DFT results

At the r2SCAN+U level, LiCrSi2O6 pyroxene (C2/c) shows a ρ_calc of 3.43 g/cm³ and an E_hull (compound itself excluded from the hull) of -8 meV per atom.

At the r2SCAN+rVV10 level, barium scandium antimonide (Ba3ScSb3) (P2_1/c) shows a ρ_calc of 4.80 g/cm³, an E_hull (compound itself excluded from the hull) of -16 meV per atom and a cohesion energy of 4.02 eV atom⁻¹.

According to r2SCAN meta-GGA, NaMg2Si3O8(OH) (P-1) has an E_form of -2.78 eV atom⁻¹.

At the r2SCAN+rVV10 level, KSb2Se4 (P-1) shows a ρ_calc of 4.87 g/cm³, an E_hull (compound itself excluded from the hull) of -3 meV per atom and a cohesion energy of 3.05 eV atom⁻¹.

At the r2SCAN meta-GGA level, LaCo2As2 (I4/mmm) shows an elongation of the equilibrium crystal shape of 1, a Wulff shape flatness of 1.57, a Wulff-averaged surface energy of 0.86 J m⁻², a formation energy E_f of 5 nm NPs of -0.628 eV atom⁻¹ and a sphericity of the Wulff shape of 0.85.

At the r2SCAN meta-GGA level, the He_i defect in Mg-Rh compound Mg2Rh (I4/mmm) (remark: in a cell of 15 atoms) shows a binding energy for single-He insertion of -2.23 eV and a relaxation volume of one He interstitial of 18.2 Å^3.

At the HSE06 hybrid DFT level, Ba3Ho2O5Cl2 (I4/mmm) (remark: 4f levels left out) shows a calculated E_gap of 5.16 eV.

At the HSE06 hybrid DFT level, Ba2SrTeO6 (C2/m) shows an atomic volume of 15.8 Å3/atom.